Simulation summary

compound & symmetry & case & functional & remark & result \\
\hline
C$_2$H$_6$ adsorbed on Cl-terminated Si(100)-(2×1) with one Cl per dimer atom & - & molecular adsorbate, areal density 0.85 nm⁻² & r2SCAN+rVV10 & - & nearest nonbonded approach of adsorbate H to surface Cl 3.07 angstrom; largest change in d(C–H) from the free to the adsorbed molecule 0.001 angstrom; largest C-C bond length change upon adsorption 0.000 angstrom \\
amorphous In-Zn-O with In:Zn = 1:2 & - & Zn atom (bonded to 4 O; 3.31 Å from the defect) at an O vacancy (charge 0; the missing O was bonded to 1 In and 3 Zn; nearest metals In at 1.9 Å, Zn at 2.0 Å, Zn at 2.5 Å, Zn at 2.6 Å and Zn at 3.3 Å) & LAK on r2SCAN geometries & such values missed their lab check; a learned potential made the glass; the structure isn't a minimum in HSE06; includes a lasting rearrangement of the glass & C_Q (e²qQ/h) of ⁶⁷Zn -16.6 MHz \\
zinc blende Si$_{0.5}$Ge$_{0.5}$ & No. 216 & Si vacancy (V$_{Si}$), ordered alloy, total magnetic moment 1 μB for q = +1 and 0 μB for q = 0 & HISS & the spin is unsure; a lower electronic state was found; such values missed their lab check & Franck–Condon relaxation energy in charge state +1 after a vertical transition from charge state 0 0.40 eV; Huang–Rhys factor in charge state +1, starting from the geometry of charge state 0 35; effective phonon energy at charge +1, +1/0 configuration coordinate 11 meV; Franck–Condon relaxation energy in charge state 0 after a vertical transition from charge state +1 0.37 eV; Huang–Rhys factor in charge state 0, starting from the geometry of charge state +1 38; effective phonon energy at charge 0, +1/0 configuration coordinate 10 meV \\
clean W(110) & - & inhibitor layer of HCOOH (bound by HCOOH → CHO2* + ½ H2), 1.48 nm² supercell & optB88-vdW//r2SCAN+rVV10 & r2SCAN+rVV10 missed its lab check on layers' densities and losses; its electronic state is in doubt; the full layer is bonded otherwise than a lone molecule & areal density at saturation (limit: no sites left, or further molecules bound more than 1.8 eV less strongly than the first) 7.4 molecules per nm² \\
SiO* → O* + Si* on Ni-terminated δ-Ni$_2$Si(100) (b < a < c setting) & - & - & harmonic transition-state theory on rev-vdW-DF2 & this method missed its lab check on barriers; the surface itself rearranges & log10 of the reverse reaction rate per site in s⁻¹ at unit coverages and 300 °C 8.5 \\
NiSi(010) (bare, space group Pnma, shortest axis b) & - & tricarbonyl(trimethylenemethane)ruthenium adsorbed, 1.13 nm² supercell & rev-vdW-DF2//r2SCAN+rVV10 & not checked against measurements; a lower, reacted state exists; the adsorbed molecule has a nearly broken bond; the slab has a lower form & molecular ΔE$_{ads}$ (negative for binding) -1.56 eV \\
monoclinic HfO$_2$ & - & interstitial Hf (Hf$_{i}$), spin magnetic moments of 1 and 0 μB in charge states +1 and 0, respectively, metastable in charge state +1 & hybrid DFT (HSE06) & such values missed their lab check & Franck–Condon relaxation energy in charge state +1 after a vertical transition from charge state 0 0.77 eV; Huang–Rhys factor in charge state +1, starting from the geometry of charge state 0 28; effective phonon energy at charge +1, +1/0 configuration coordinate 20 meV; Franck–Condon relaxation energy in charge state 0 after a vertical transition from charge state +1 0.71 eV; Huang–Rhys factor in charge state 0, starting from the geometry of charge state +1 24; effective phonon energy at charge 0, +1/0 configuration coordinate 20 meV \\
substitutional Si at the Al site in an amorphous Al$_2$O$_3$ stack between Mo(110) electrodes with 6.2 extra O/nm² & - & at interface 1, 2.9 Å from the electrode's outer plane, bonded to 5 O, 8.9×10¹³ per cm² & LAK & one site in one model; includes another atom's leaving its site & number of electrons transferred from the defect to the electrode (Bader) 0.39; Bader partial charge of Si 3.36 e \\
SiBr$_2$I$_2$_ads → SiBr$_2$I_ads + I_ads on silicon-terminated Mo$_3$Si(110) & - & - & harmonic transition-state theory on RPBE//rev-vdW-DF2 & the barrier may be too low, as DFT didn't follow the whole path; the saddle is mainly another motion than the bond's breaking & log10(k$_1$/s⁻¹), forward step, T = 200 °C 10.4; log10(k$_1$/s⁻¹), forward step, T = 300 °C 10.8; log10(k$_1$/s⁻¹), forward step, T = 400 °C 11.1; log10 of the reverse reaction rate per site in s⁻¹ at unit coverages and 300 °C 5.3; log10 of the reactive sticking coefficient at 300 °C -0.8 \\
substrate-free ZrO$_2$ film with a thickness of 6 cation layers, cut parallel to the (100) plane of the polar Pca21 crystal & - & polar axis c, 1×2 cell, bare, doped with 1 Sr for Zr and 1 O vacancy per 51 Å² cell, dopants in the middle layers & one-shot HSE06 on r2SCAN+rVV10 orbitals and geometries & not checked against measurements; the doped film is only metastable; the k-mesh can miss a band edge & E$_{vac}$ − E$_{VBM}$ at the surface with the higher E$_{vac}$ 8.35 eV; ionization potential (IP) at the face with the lower vacuum level 7.85 eV; χ (face with higher E$_{vac}$) 3.59 eV; electron affinity (EA) on the lower-vacuum-level side 3.08 eV; calculated electronic band gap (counting any surface states) 4.8 eV \\
the gas-phase dissociative ionization e⁻ + GeMe2(OH)2 → GeMe(OH)2 + CH3⁺ + 2 e⁻ & - & - & ωB97M-V//ωB97X-D3(BJ) & not checked against measurements & thermochemical reaction threshold ΔE(0 K) 13.15 eV \\
surface-bound cyclohexa-1,3-diene on the (110) facet of Mo & - & chd: 1,3-cyclohexadiene & r2SCAN+rVV10//rev-vdW-DF2 & the same calculation in rev-vdW-DF2 missed its lab check & adsorption energy (negative values indicate binding) -3.04 eV; formation energy ΔE$_f$ with respect to gaseous CH$_4$ and H$_2$ 4.35 eV \\
α-cristobalite SiO$_2$(101) surface with 4.9 single silanol groups per nm² & - & Si atom (in C3H7O2Si; bonded to O and 2 C, and to O of the surface) of the adsorbed product of the step O-SiMe2(NMe2)* + HCOOH → O-SiMe2(O2CH)* + HNMe2 (earlier: SiMe2(NMe2)2 binds at O-H and loses NMe2 as HNMe2), coverage = 0.61/nm2 & r2SCAN+rVV10 & the product may have lower forms & Si-O bond distance 1.73 angstrom; Si-C bond distance 1.84 angstrom; Si–O bond length to the surface 1.62 angstrom; height relative to the topmost heavy atom of the surface before adsorption 1.6 angstrom \\
pair of neutral Cr and Hf atoms in vacuum & - & lowest-energy state found, classical scattering from the repulsive branch, Cr incident on Hf at rest, as a function of laboratory energy & scalar-relativistic r2SCAN & not checked against measurements & nuclear stopping cross section at 129 eV 172 eV Å²; nuclear stopping cross section at 387 eV 341 eV Å²; nuclear stopping cross section at 1291 eV 666 eV Å²; nuclear stopping cross section at 3874 eV 1090 eV Å² \\
H interstitial in 2:1:1 (In:Ga:Zn) amorphous In-Ga-Zn oxide & - & mean over 5 sites with 1 In + 1 Zn around the site, Fermi level at the conduction band minimum, against ½H2 & hybrid DFT (HSE06) & a learned potential made the glass; not checked against measurements & formation energy in charge state -1 (hydride configurations only for charge -1) 1.33 eV \\
atomic F on the Si-terminated CoSi2(111) surface & - & 2.0 F atoms/nm², most stable site & r2SCAN+rVV10 on rescaled rev-vdW-DF2 geometries & the same calculation in rev-vdW-DF2 missed its lab check on pure metals; the thin clean slab is slightly more stable with its upper planes slid & adsorption energy (F taken from gaseous HF minus ½ H2, negative if exothermic) -1.26 eV \\
4-atom silver nucleus on the clean InP(110) surface & - & unreacted with the surface & HSE06+D3(BJ)//r2SCAN+rVV10 & the same calculation in r2SCAN+rVV10 missed its lab check; an atom lies within the surface; the flat form isn't level & energy of the heaped or upright form less the flat-lying form -0.10 eV \\
the gas-phase reaction HfCp2(OH)2 → HfCp2(OH) + OH & - & - & ωB97M(2)//PBE0-D3(BJ) & not checked against measurements & BDE at 298 K 471.4 kJ/mol \\
the third transition state in the aqueous cleavage of the Al-O bond of Al(OH)2(H2O)-OSi(OH)3 (a cluster model of a silicate of Al) by HF with H3O⁺ & - & 3 further explicit waters, etchant at 1 mol/L, its parts already together, a path on which the metal first binds the new group; at this point: Al-O breaks & ωB97M-V/SMD//B3LYP-D4 & - & Wiberg bond index of the Al–O bond to the leaving group 0.12; net atomic charge of the aluminum centre from intrinsic atomic orbitals 1.63 e; IAO atomic charge on the departing O atom -0.88 e \\
gaseous SiCl3(OtBu) & - & name: (tert-butoxy)trichlorosilane & B2GP-PLYP-D3(BJ)//ωB97X-D3(BJ) & not checked against measurements & IE_v 10.87 eV; AIE 9.90 eV; electron affinity (adiabatic) 0.20 eV; anion vertical detachment energy 2.47 eV \\
complex of hydrogen with a Ge dangling bond (back-bonded to 2 Ge + 1 O) in the near-interface region of SiO$_2$ on Ge(001) & - & z = 0.6 Å into Ge, with z = 0 at interface 1 & HISS & one site in one model; shallow levels aren't counted; a lower structure may be missing & stable charge state throughout the Ge band gap 0.00 e \\
gas-phase dissociative ionization e⁻ + NMe2Pr → CH3NCH2CH2CH3 + CH3⁺ + 2 e⁻ & - & parent molecule: N,N-dimethylpropylamine & CCSD(T)//ωB97X-D3(BJ) & - & thermochemical reaction threshold ΔE(0 K) 13.08 eV \\
α-Al2O3 & R-3c & N on O's site, charge +2, spin 1/2, about C1 symmetry, nucleus: Al with 6 O at 1.84 to 2.04 Å, 2.88 Å from the atom with the most spin & r2SCAN on HSE06 geometries & the isotropic part lacks core polarization & a$_{iso}$(²⁷Al) 14.3 MHz; ²⁷Al anisotropic hyperfine constant b (A∥ = a + 2b) 2.07 MHz \\
NH$_3$ adsorbed on the Ru(0001) surface with 1.9 preadsorbed EtCp ligands per nm² & - & surface cell area 1.59 nm² & RPBE//rev-vdW-DF2 & the same calculation in rev-vdW-DF2 missed its lab check on clean surfaces & adsorption energy (negative values indicate binding) -0.17 eV \\
amorphous form of InGaZnO$_4$ & - & O atom (neighbours Ga at 1.89 Å (which has 4 O), Ga at 2.05 Å (5 O), In at 2.32 Å (5 O), In at 2.35 Å (5 O); 2.8 Å from the defect) at an O vacancy (charge 0; the missing O was bonded to 3 In and 1 Zn; nearest metals Zn at 1.6 Å, In at 1.6 Å, In at 2.3 Å, In at 2.5 Å and Ga at 3.6 Å) & DFT (r2SCAN) & such values missed their lab check; a learned potential made the glass & oxygen-17 quadrupolar coupling C_Q 2.44 MHz; asymmetry parameter η of the electric field gradient tensor 0.70 \\
bixbyite In2O3 & Ia-3 & Zn on In's site, charge 0, spin 1/2, on the In site with 6 O at a mean 2.19 Å, about C2 symmetry, nucleus: O with 1 Zn at 2.10 Å and 3 In at 2.22 to 2.42 Å, with the most spin, mean of 2 alike & hybrid DFT (HSE06) & a lower, rearranged state exists & ¹⁷O isotropic hyperfine coupling constant -51.6 MHz; ¹⁷O anisotropic hfi parameter (A∥ − a)/2 -70.0 MHz; ¹⁷O quadrupole coupling constant -7.76 MHz; η$_Q$ 0.15; net unpaired spin inside the atomic Voronoi polyhedron 0.445 electrons; s-projected spin magnetization within the atom's PAW sphere 0.010 electrons \\
Al adatom on Al/Pt-terminated fluorite PtAl2(110) & - & ideal bulk termination & DFT (r2SCAN) & this method missed its lab check on pure metals' adatoms; this ideal face wouldn't be stable in equilibrium & E$_{m∥}$, migration barrier in the [-110] direction 0.85 eV; barrier height for migration crosswise to [-110] 1.64 eV \\
TaBr* dissociation to Ta* and Br* on the Al-terminated Al$_3$Ta(110) surface & - & - & harmonic transition-state theory on RPBE//rev-vdW-DF2 & - & log10(k$_1$/s⁻¹), forward step, T = 200 °C 2.0; log10(k$_1$/s⁻¹), forward step, T = 300 °C 3.8; log10(k$_1$/s⁻¹), forward step, T = 400 °C 5.1; log10 of the reverse reaction rate per site in s⁻¹ at unit coverages and 300 °C 10.8 \\
amorphous MgSiO3 & - & reaction Mg-O + H2O → Mg-OH + H-O of one molecule with one Mg-O bond, at one 2.35 Å bond picked as typical, with the attacked Mg bonded to 6 O, and the leaving O to 1 Si and 3 Mg at angles of 79°, 113° and 126° to the bond & r2SCAN+rVV10 & a learned potential made the glass; other bonds change too; the molecule falls apart with no barrier & ZPE correction to the reaction energy (from the gas-phase molecule and pristine glass) 0.11 eV \\
gaseous SF5Br⁺ & - & doublet, cation of: bromopentafluorosulfur & ωB97X-D3(BJ) & - & shortest centre–ligand S–F bond distance 1.511 angstrom; maximum centre-to-ligand S–F distance 1.548 angstrom; S–Br separation 2.589 angstrom; minimum Br-S-F angle 83 deg; θ$_{max}$(Br–S–F) 180 deg; θ$_{min}$(F–S–F) 89 deg \\
β-N$_4$Si$_3$ & No. 176 & diffusion of interstitial P, path: the lowest for long-range travel along one line, charge -1 & DFT (r2SCAN) & not checked against measurements & migration energy ΔE$_m$ 0.74 eV; activation volume for migration (positive when the barrier increases with pressure) -1.7 Å3; strain derivative of the migration barrier for biaxial strain in the (001) plane (tensile positive) 47 meV/%; (∂E$_m$/∂ε)_min over orientations, uniaxial stress along [100], tension positive -60 meV/%; maximum strain derivative of the migration barrier over orientations, uniaxial stress along [100] (tensile strain positive) 109 meV/% \\
an O vacancy near the interface of amorphous Al2O3 on amorphous InGa3Zn2O8 & - & 2.0 Å into the amorphous Al2O3 from interface 1, total charge +1, reaction: H in the O vacancy → the vacancy + H on a nearby anion & DFT (r2SCAN) & one path at one site in one model; the products have a lower arrangement; not checked against measurements & reverse barrier 0.89 eV; energy of the final state relative to the initial state 1.53 eV \\